Computed values

optB88-vdW//rev-vdW-DF2 gives CH3CH2CH3 adsorbed on Ru(10-11) (remark: the same calculation in rev-vdW-DF2 missed its lab check) an E_ad (negative = bound) of -0.53 eV and an E_f (vs. CH4(g), H2(g)) of 0.81 eV.
r²SCAN-D4/SMD//B3LYP-D4 predicts that the aqueous oxidation of the Si-Si bond of Si(OH)3-SiH3 (a cluster model of silicon) by H2O2 (no further explicit waters, etchant at 1 mol/L, multistep oxidation) (remark: this method missed its lab check) has a ΔG‡(25 °C, largest rise from reactants or any earlier minimum) of 112.0 kJ/mol and a log₁₀(k_TST/s⁻¹) per bond (25 °C, [etchant] = 1 M) of -6.8.
LAK on r²SCAN geometries gives an O atom (bonded to 2 In and 2 Ga; 3.42 Å from the defect) at an O vacancy holding one H (charge -1; as H on metal; the missing O was bonded to 2 In and 1 Ga; nearest metals In at 1.4 Å, In at 2.1 Å, Ga at 2.7 Å, Ga at 3.2 Å and Zn at 3.2 Å) in amorphous InGaZnO4 with a low mass density of 5.53 g cm⁻³ (remark: such values missed their lab check; a learned potential made the glass; it may ionize in a larger cell; metals trap two of the electrons, and in HSE06 such forms are almost never as stable as charge +1) a ¹⁷O NMR quadrupolar coupling parameter C_Q of -3.01 MHz.
ωB97M-V//ωB97X-D3(BJ) gives gaseous CrOBr2 (name: dibromooxochromium) a Cr 3d AO contribution to the excess-electron MO (optimized anion) of 48 %, an O 2p AO contribution to the excess-electron MO (optimized anion) of 41 %, a Br 4p AO contribution to the excess-electron MO (optimized anion) of 5 %, a fraction of the excess-electron orbital not spanned by the occupied free-atom shells at the anion equilibrium geometry of 6 % and a r_rms (added-electron orbital, anion at its optimized geometry) of 1.4 Å.
r²SCAN+rVV10 predicts that one HF molecule on suspended single-layer h-BN with a tetravacancy (one N plus its three neighbors) whose 6 edge atoms are substituted with O (in the physisorbed state) has an out-of-plane distance of the mass center from the middle plane of the sheet of 2.03 Å, a lateral offset d_∥ of the centre of mass relative to the defect centre of 0.88 Å, an angle between the line from the molecule's F to its H and the normal that points away from the sheet of 160 degrees, a Bader net charge Q_mol on the molecule of -0.03 e, a minimum distance between H of the molecule and O of the sheet of 2.04 Å and a F-H bond length in the molecule of 0.942 Å.
LAK with a full core hole on r²SCAN geometries predicts that an O atom (neighbours Zn at 1.93 Å (which has 4 O), Zn at 1.96 Å (4 O), In at 2.09 Å (6 O)) in amorphous 5:1:6 indium-gallium-zinc oxide (quenched, defect-free, sample ID 3, 1 eV broadening applied, energy calibrant: measured ZnO peak) (remark: such values missed their lab check; a learned potential made the glass) has an E_onset (O K-edge, σ = 0.25 Mb) of 531.35 eV, a center of gravity of the O K-edge absorption from 528 to 548 eV of 538.48 eV, an O K-edge XAS peak position (1st of 4 peaks) of 533.5 eV, an absorption peak position E_peak at the O K edge (peak 2 of 4) of 537.2 eV, an E_peak (O K-edge absorption, peak 3 of 4) of 540.8 eV and an O K-edge XAS peak position (4th of 4 peaks) of 546.5 eV.
rev-vdW-DF2 gives the band of the umbrella of SiH3 bonded to Ge (2 modes per cell) at the reacting site after the step Si2H6(g) → SiH3* + SiH3* (at two bonded surface atoms (bare Ge and bare Ge)) on otherwise hydrogen-covered silicon (110) face (simulation cell of 1.3 nm²) (remark: the product may have lower forms) a harmonic vibrational frequency (intensity-weighted average) of 829 1/cm.
r²SCAN with semicore states predicts that an O atom (bonded to 2 In, 1 Ga and 1 Zn at 1.80 to 2.53 Å) in amorphous 2:1:1 indium-gallium-zinc oxide (pristine, quenched model 4) (remark: such values missed their lab check; a learned potential made the glass) has a ¹⁷O NMR quadrupolar coupling parameter C_Q of 4.24 MHz.
ωB97M-V//ωB97X-D3(BJ) predicts that gaseous GaMe2(OEt) (name: ethoxodimethylgallium) (remark: the ion is at best metastable) has a Ga 4p AO contribution to the excess-electron MO (optimized anion) of 45 %, a Ga 4s AO contribution to the excess-electron MO (optimized anion) of 19 %, a C 2p AO contribution to the excess-electron MO (optimized anion) of 8 %, a H 1s AO contribution to the excess-electron MO (optimized anion) of 7 %, an O 2p AO contribution to the excess-electron MO (optimized anion) of 5 % and a C 2s AO contribution to the excess-electron MO (optimized anion) of 4 %.
harmonic transition-state theory on rev-vdW-DF2 predicts that cyclo[CH(SiI)CHCHCHCH]* → cyclo[CH(Si)CHCHCHCH]* + I* on Si-terminated RhSi(011) (MnP type, b < a < c) (remark: this method missed its lab check on barriers; the saddle has no imaginary mode on a rigid slab) has a decadic logarithm of the forward rate coefficient in s⁻¹ at 200 °C of 7.6, a decadic logarithm of the forward rate coefficient in s⁻¹ at 300 °C of 8.5, a decadic logarithm of the forward rate coefficient in s⁻¹ at 400 °C of 9.1 and a log10 of the reverse rate constant in s⁻¹ at 300 °C, per site at unit coverages of 11.2.
DLPNO-CCSD(T)/CBS//B3LYP-D4 plus ωB97M-V/SMD solvation predicts that the conversion of H2O and Si(OH)(OSiH3)(NHSiH3)2 to SiH3(NH2) and Si(OH)2(OSiH3)(NHSiH3) in an aqueous medium (undissociated species, c = 1 mol/L, pure H2O as implicit solvent only) (remark: checked against only a few measurements) has a change in Gibbs energy on reaction at 25 °C of -36.0 kJ/mol.
DFT (PBEsol) predicts that Zn at the Σ5(001) twist GB in fcc Cu (solute coverage 1.56 atoms/nm²) (remark: the same calculation in r2SCAN missed its lab check) has a segregation energy at the most stable site, relative to the most stable site in bulk Cu (negative = bound) of -0.13 eV.
r²SCAN + spin-orbit coupling + Boltzmann transport with a constant mean free path gives Mg2Ir5ZnB2 (P4/mbm) (relaxed using the r2SCAN functional) (remark: the same calculation in r2SCAN missed its lab check; a component's sign depends on the scattering that is assumed; so anisotropic that a polycrystal's value can lie far from the mean) an ordinary R_H (B ∥ a, B → 0, 295 K) of 2.70 ×10⁻¹⁰ m³/C, an ordinary Hall coefficient R_0 in the low-field limit (T = 295 K, H ∥ c, negative for electrons) of 1.71 ×10⁻¹⁰ m³/C and a direction-averaged initial slope dρ_H/dB of the ordinary Hall resistivity at 295 K (negative if electron-like) of 2.37 ×10⁻¹⁰ m³/C.
ωB97M-V/SMD//B3LYP-D4 predicts that the aqueous oxidation of the Ga-As bond of Ga(OH)2(H2O)-AsH2 (a cluster model of GaAs) by H2O2 (4 further explicit waters, etchant at 1 mol/L, multistep oxidation) (remark: this method missed its lab check; probably too high, as this functional overestimates saddles with a long O-O bond; includes the metal's uptake of water; the metal may hold too few waters) has a Gibbs energy of the first transition state relative to the separated reactants (As-O forms, O-O breaks and 2 H transfers, 25 °C) of 105.8 kJ/mol.
RPBE//rev-vdW-DF2 predicts that the reaction C2H5* → C2H4* + H* on Pt(111) (remark: not checked against measurements) has a reaction energy with each species adsorbed separately of -0.06 eV.
HSE06 ΔSCF on r²SCAN geometries predicts that an As vacancy in zinc-blende GaAs (charge +3, atom: Ga with 3 As at 2.39 Å, 3.0 Å from the defect) (remark: such values missed their lab check, which had only other elements; one k-point can split like atoms by about 0.3 eV) has a ΔBE(Ga 2p) vs. defect-free bulk of 1.28 eV.
PBEsol on r²SCAN geometries gives interstitial Co diffusion in Zr (P63/mmc) (remark: the same calculation in r2SCAN missed its lab check; a lower path may be missing) a highest transition-state energy, with the substitutional dopant as the zero of energy of 0.00 eV.
ωB97M-V//ωB97X-D3(BJ) predicts that gaseous PtCl4⁻ (anion of: platinum tetrachloride) has a ground-state 2S + 1 value of 2.
scalar-relativistic ωB97M-V gives an isolated neutral Si–Mn atom pair (unrestricted formalism, lowest electronic state obtained) (remark: unlike r2SCAN's) a net number of unpaired spins at a separation of 1 Å of 1 and a net number of unpaired spins at a separation of 1.2 Å of 3.
HISS predicts that interstitial O in β-Si3N4 (net magnetization 0 μB (q = 0), 1 μB (q = -1)) (remark: a lower electronic state was found; one charge is never the lowest (negative U); such values missed their lab check) has a lattice relaxation energy in charge state 0, starting from the relaxed structure of charge state -1 of 3.21 eV, a Huang–Rhys factor for lattice relaxation after the charge-state change -1 → 0, evaluated in charge state 0 of 32, a ħΩ (charge 0, 0/-1 configuration coordinate) of 100 meV and a ħΩ (charge -1, 0/-1 configuration coordinate) of 55 meV.
hybrid DFT (HSE06) gives an O vacancy holding one H in amorphous In-Ga-Zn oxide (In:Ga:Zn = 10:1:1) (18 sampled sites that can trap electrons, Fermi level at the conduction band minimum) (remark: a learned potential made the glass; not checked against measurements) a share of sites most stable in charge state +1 of 100 %.
B3LYP-D4/C-PCM gives the first transition state in the aqueous oxidation of the Ga-As bond of Ga(OH)2(H2O)-AsH2 (a cluster model of GaAs) by H2O2 (1 further explicit water, etchant at 1 mol/L, multistep oxidation; at this point: As-O forms, O-O breaks and 2 H transfers) a d(Ga–As) for the bond to the leaving group of 2.429 Å and an unsigned wavenumber of the imaginary mode of 558 1/cm.
r²SCAN+rVV10 predicts that the reaction O-H* + TaCl5 → O-TaCl4* + HCl (first ligand exchange) on amorphous Ta2O5 with 4.7 OH groups per square nanometer (surface supercell of 1.27 nm²) (remark: one patch of a glass that a learned potential made; other bonds change too) has a change in activation energy on including ZPE, with the adsorbed state as the initial state of -0.14 eV, a zero-point vibrational energy (ZPVE) correction to the TS energy, relative to the separated reactants of -0.11 eV, a ΔZPE_ads before reaction of 0.03 eV and a ZPE(separated products) − ZPE(separated reactants) of -0.11 eV.
DD-r²SCAN predicts that an O vacancy in A-La2O3 (at the O site with 6 La neighbors (average distance 2.73 Å), spin moment 0 μB in the 0 charge state and 1 μB in the -1 charge state) (remark: one charge is never the lowest (negative U); the host itself traps this carrier about as well) has an ε(0/−1) − E_v of 5.57 eV and an E_c − ε(0/−1) of 0.46 eV.
r²SCAN+rVV10 predicts that a freestanding HfO2 membrane with (011) faces and 8 cation layers, derived from the polar oIII polymorph (Pca2_1) (polar direction c, 37 Å² surface cell with 1 H⁺ attached to the negative face and 1 Cl⁻ to the positive face) (remark: not checked against measurements; sensitive to the arrangement of H; the k-mesh can miss a band edge) has an IP of the P+ surface of 8.38 eV, an IP on the negative side of the polarization of 5.66 eV, an electron affinity χ of the positively poled surface of 4.29 eV, an E_vac − E_CBM at the negative polar face of 1.57 eV and a calculated E_g (counting any surface states) of 4.09 eV.
harmonic transition-state theory on rev-vdW-DF2 predicts that CH3NH2(ads) → CH2NH2(ads) + H(ads) on Al-terminated Al3Ta(110) (remark: this method missed its lab check on barriers; a lower minimum than the products' lies just after the saddle) has a log10 of the reverse rate constant in s⁻¹ at 300 °C, per site at unit coverages of 2.9.
LAK on r²SCAN geometries predicts that an O atom (bonded to 4 Zn at 1.94 to 1.97 Å) in amorphous 1:1:4 indium-gallium-zinc oxide (pristine, quenched model 3) (remark: such values missed their lab check; a learned potential made the glass) has a ¹⁷O NMR quadrupolar coupling parameter C_Q of -2.21 MHz.
DFT (r2SCAN) predicts that a free-standing 0.82 nm thick (111) film of CoSi2 (Fm-3m) (8 atomic layers, both faces Si-terminated and cut 1.53 Å above the next Si layer) (remark: this method missed its lab check on elements' work functions) has an electron work function of 5.82 eV.
CCSD(T)//PBE0-D3(BJ) gives the gas-phase reaction SiH2Me2 + NH3 → SiHMe2(NH2) + H2 (remark: not checked against measurements; the barrier from the reactants' complex may be much higher) a Δ‡H (one step, 298 K, from separated reactants) of 175.5 kJ/mol.
ωB97M-V/SMD//B3LYP-D4 with no outer waters predicts that aqueous-phase [Ni(C3H5O3)(H2O)4]+ (octahedral, triplet, ligand bound by 1 alcohol OH and 1 carboxyl O, protonated at coordinated alcohol O; ligand, in any protonation state: L-lactate) has a highest occupied molecular orbital (HOMO) energy of -10.077 eV, a LUMO energy (may be a diffuse state) of 0.495 eV, an implicit-solvent free energy of solvation of -415.0 kJ/mol and a total dipole moment (COM origin) of 17.96 D.
rev-vdW-DF2 gives the reaction Ir(C2H4)(Cp)* → Ir(Cp)* + C2H4* on Ir(111) (remark: the barrier may be far too high, as the path may not begin at the reactant's lowest pose) a d_TS(Ir-C), breaking bond of 2.56 Å, a modulus of the imaginary harmonic frequency of the transition structure on a rigid slab of 470 1/cm, a net adsorbate charge at the transition state from Bader analysis of 0.13 e and an E_ZPE(TS) − E_ZPE(IS) of -0.07 eV.
ωB97X-D3(BJ) predicts that gaseous Ga(SiHCl2)F2 has a molecular dipole moment of 2.75 D.